{"compound": "yttrium tantalate (YTaO₄)", "space_group": "No. 141", "method": "DFT-PBEsol", "CBM effective mass [m₀]": 0.59}
{"compound": "ordered Hf₀.₇₅Ti₀.₂₅Se₂", "space_group": "No. 1", "method": "DFT-r2SCAN", "remark": "doubtful", "CBM effective mass [m₀]": 1.74}